Computed values

PBEsol on HSE06 geometries run on wurtzite GaN (space group P6_3mc), Rh(Ga) center, charge +1, spin 1/2, about C1 symmetry, nucleus: Ga with 4 N at 1.93 to 1.99 Å, 3.24 Å from the atom with the most spin finished: quadrupole coupling eQVzz/h of ⁶⁹Ga = 13.4 MHz, net spin on the atom (in its Voronoi cell) = 0.007 electrons